DFT results

Calculations on the (110) surface plane of Zr2AlGe [Amm2] with r²SCAN yield a surface energy of 1.7 J m-2.
With r²SCAN, we obtain for the (100) surface plane of Nb4CoSi [P4/mcc] (treated as non-magnetic) a surface energy of 2.8 J m-2.